Simulation summary

[r2SCAN meta-GGA] CaCu2Zn9 in P6/mmm: density of states within about 0.4 eV of the Fermi energy = 0.239 states/eV per atom
[AM05] Ni7CoGe4 in Pm, copper dopant on a nickel site (Cu_Ni) (site 2 of 7), 1 in 14: density of states within about 0.4 eV of the Fermi energy = 0.496 states/eV per atom
[r2SCAN meta-GGA] Ca2Zn3Ga4Sn in P-4m2, neutral Sn-on-Ca antisite, 30-atom cell: density of states within about 0.4 eV of the Fermi energy = 0.236 states/eV per atom
[DFT (PBEsol)] CuPd3Ba8 in R-3m, neutral barium vacancy (V_Ba) (next to 3 Pd), 24-atom cell: density of states within about 0.4 eV of the Fermi energy = 0.690 states/eV per atom
[r2SCAN meta-GGA] RhY2Si3 in P6_3/mmc, zirconium dopant on an yttrium site (Zr_Y) (next to 12 Si), 1 in 8: density of states within about 0.4 eV of the Fermi energy = 0.284 states/eV per atom
[r2SCAN+rVV10] ReMn3Sr4Si4 in I-42m: density of states within about 0.4 eV of the Fermi energy = 0.485 states/eV per atom, spin polarization near the Fermi level = 1.77 %, largest single-site spin moment (m_max) = 3.811 μ_B
[HSE06 hybrid DFT] GaHf2N in R-3m: density of states within about 0.4 eV of the Fermi energy = 0.285 states/eV per atom
[HSEsol] IrY4Te3 in Cmmm: density of states within about 0.4 eV of the Fermi energy = 0.487 states/eV per atom